| Compound | Space group | Case | Method | Remark | Result |
|---|---|---|---|---|---|
| K₂NbRuO₆ | Fm3̄m | S at the O position (S_O), substitution level 1/24 | DFT-r2SCAN | - | average distance from the dopant site to its 2 nearest neighbors 2.213 Å; ΔV/V (per-atom volumes) 4.425 % |
| AgCuAl2S4 | I-42m | Co substituting for Al, 1 in 8 | DFT-r2SCAN | - | lattice parameter a 5.306 Å; c 11.16 Å; average distance from the dopant site to its 4 nearest neighbors 2.274 Å; ΔV/V (per-atom volumes) -0.295 % |
| ScOBr | Pmmn | - | r2SCAN+D3(BJ) | doubtful | average electron effective mass 1.62 mₑ |
| MgRh₃In₂ | P4/mmm | - | DFT-r2SCAN | - | lattice parameter a 3.180 Å; c 9.449 Å; density ρ 9.777 g cm⁻³; average nearest-neighbor distance 2.736 Å; min. internuclear distance 2.723 Å |
| (1 0 1)-oriented Sc₅RhAg₄ surface | P4/mmm | slab thickness = 9.7 Å | DFT-HSE06 | doubtful: it includes the strain energy of another functional's geometry | surface energy γ 1.38 J/m2 |
| TaWMo2C4 | P3m1 | - | PET-OMat-S (machine-learned potential) | - | elastic constant C44 195.9 GPa; Hill-averaged Poisson ratio 0.238; longitudinal sound velocity vl (polycrystalline) 7.285 km/s; polycrystalline transverse sound velocity 4.273 km/s; Debye temperature from elastic wave velocities 639.5 K |
| Hf₅Se₄ | I4/m | - | DFT-PBEsol | - | average DOS within approximately ±0.4 eV of the Fermi level 0.490 states/eV per atom |
| Ti₂InGa | P4/mmm | neutral In-site vacancy (V_In), 32-atom supercell | HISS | - | average DOS within approximately ±0.4 eV of the Fermi level 0.498 states/eV per atom |
| BaZrPd2Sb2 | P-3m1 | - | DFT-HSE06 | - | theoretical energy gap 0.00 eV |
| (1 0 0)-oriented TaMo₆ surface | I4/mmm | slab thickness = 7.9 Å | DFT-r2SCAN | - | average DOS within approximately ±0.2 eV of the Fermi level 0.974 states/eV per atom |
| C15 ZrCo₂ | Fd3̄m | Y at the Zr position (Y_Zr), substitution level 1/8 | DFT-HSE06 | - | average DOS within approximately ±0.4 eV of the Fermi level 0.798 states/eV per atom |
| Ni₄AuAl₃ | P4/mmm | Zn at the Al position (Zn_Al) (site 1 of 3), substitution level 1/12 | PET-OMat-S (machine-learned potential) | - | substitutional energy 0.81 eV |